zinc-blende gallium(III) arsenide, nearest-neighbor N(As)–Se(As) pair, charge 0, spin 1/2, about Cs symmetry, nucleus: As with 4 Ga at 2.44 to 2.50 Å, 2.5 Å from the atom with the most spin, mean of 2 alike
functional: DD-PBE0 on HSE06 geometries
remark: this charge is never the stable one; the cell is far too small for this state
quadrupole coupling eQVzz/h of ⁷⁵As: 31.7 MHz
net spin on the atom (in its Voronoi cell): 0.028 electrons